Calculated properties

With DFT-PBE, we obtain for Mo3S4Se4W (Pm) (+2% (001) biaxial strain, out-of-plane dimension fixed) an electron effective mass m* of 0.62 m_0.
Calculations on rutile NbO2 with DFT-r2SCAN yield a density of electronic states g(E) within roughly 0.2 eV on either side of the Fermi level of 0.462 states/eV per atom.
With DFT (LDA), we obtain for fersmite (CaNb2O6) (biaxial ε∥ = +1.5%, (001) plane) (remark: doubtful) a hole conductivity effective mass (directional harmonic mean) of 2.232 m_0.
With DFT-PBEsol, we obtain for AsCl2KSr2 (P-6m2) a B0 of 27 GPa.